(010)-oriented monoclinic K2Cd3SnP4 surface in Cm, No. 8, 4.3 Å film
functional: HISS
E_vac − E_VBM: 3.88 eV